Simulation summary

Within HSE06, a (001) slab of VTi3C3 (Cmcm, no. 63) (d_slab = 6.5 Å) is found to have a calculated bandgap energy of 0.00 eV.
V_{O}^{×} in barium cuprate (P3_121, no. 152) (36-atom supercell) was studied in mBEEF, where its average DOS within approximately ±0.4 eV of the Fermi level equals 0.495 states/eV per atom.
Within PBEsol, Nb2TaO6 (P4_2/mnm, no. 136) is found to have an average DOS within approximately ±0.4 eV of the Fermi level of 0.338 states/eV per atom.
Sr_{Ca} (8-fold site) in IrCa4O6 (R-3c, no. 167) (1 out of 16) was studied in PBEsol, where its calculated widest gap in the density of states around EF equals 2.473 eV and its calculated occupied-unoccupied gap equals 0.000 eV.